First-principles data

Within PBEsol, Si: silicon with 2 Pt and 2 H added, structure 0a938a is found to have an energy change from the start of 0.01 eV.

HfO2: monoclinic HfO2 with 2 C and 1 N added, and 1 O removed, in charge state +1, structure 4424c3 was studied in PBEsol, where its energy change from the start equals -2.20 eV.